First-principles data

1. Cs₃Bi₂ intermetallic (C2/c): r2SCAN+rVV10 average vibrational frequency of the cesium atoms 48 cm^-1, average vibrational frequency of the bismuth atoms 53 cm^-1